First-principles data

Within DFT-HSE06, Rb2Pt3Nb2O12 (C2/m) is found to have a computed direct gap Eg^dir of 3.52 eV.